CaZnAsI (space group R$\bar{3}$m, no. 166) ([1$\bar{1}$00], [0001] shear strain component = +1.8%) was studied in MACE-MPA-0+D3(BJ) (machine-learned potential), where its total energy per atom referenced to zero strain equals 0.275 meV/atom and its τ equals 0.171 GPa. Al3BN2P2 (space group P3m1) was studied in SevenNet-l3i5 (machine-learned potential), where its elastic constant C$_{44}$ equals 39.01 GPa, its VRH Poisson's ratio equals 0.336, its empirical-model Hv equals 7.223 GPa, its polycrystalline longitudinal sound velocity equals 8.133 km s⁻¹, its v$_t$ (polycrystal) equals 4.047 km s⁻¹ and its Debye temperature (elastic) equals 576.3 K. Au$_2$N$_2$C$_2$SO (space group Pm, no. 6) (lattice fixed to that of Ag$_2$N$_2$C$_2$SO) was studied in HSE06+D3(BJ), where its computed minimum direct band gap equals 3.385 eV. Within r²SCAN, MgTiRh$_4$Zn$_2$ (space group P4/mmm, no. 123) (ordered P4/mmm structure with 67% unlike-atom pairs) is found to have a lattice constant a of 4.235 Å, a unit-cell parameter c of 6.172 Å, a theoretical density of 9.218 g/cm³ and a mean NN distance of 2.611 Å.